Computed values

## hydroxyl-terminated monoclinic HfO2 (-111) (terminal OH: 2.3 nm⁻², bridging OH: 2.3 nm⁻², H2O: 2.3 nm⁻²), surface Hf atom (bonded to 7 O; 2.0 Å below the adsorbate-free surface's top heavy atom) beside reacted HF (split into F (on Hf) and H (on O)), adsorbed at an areal density of 0.76/nm²
PBEsol ΔSCF on r2SCAN+rVV10 geometries results
remark: its lab check passed, but had no case like this; its calibration, in a metal, may not carry over; other products may be lower; less sure for a transition metal in a compound
Hf 4f7/2 binding energy (referenced to the vacuum level of the adsorbate-free surface, calibrated to one measured line): 20.76 eV